At the PBE level, the (010) surface of W2Mo [Cmmm] (14.3 Å film) shows a work function of 4.0 eV.